First-principles data

O interstitial in a TiN(001)/monoclinic HfO<sub>2</sub>(010)/TiN(001) stack containing 7.5 additional O per nm² (5.5 Å from the electrode's outer plane at interface 1, in the monoclinic HfO2, 9.4×10¹³ per cm²) was studied in HSE06 (remark: one site in one model), where its defect charge q for the Fermi level at that of the electrode equals -2 e, its Bader electrons gained by the electrode from the defect equals -0.76, its shortest bond distance from the O atom, to a neighboring Hf equals 2.030 Å and its q<sub>B</sub>(O), the net Bader charge equals -1.34 e.
Within r2SCAN, an O vacancy in a stack of monoclinic HfO2(010) between Mo(110) electrodes (6.7 Å from the electrode's outer plane at interface 1, in the monoclinic HfO2, at a site bonded to 4 Hf, 9.4×10¹³ per cm²) (remark: one site in one model) is found to have a defect charge q for the Fermi level at that of the electrode of 0.00 e, a Bader electrons gained by the electrode from the defect of 0.01 and a shortest Hf-Hf distance across the vacancy of 3.37 Å.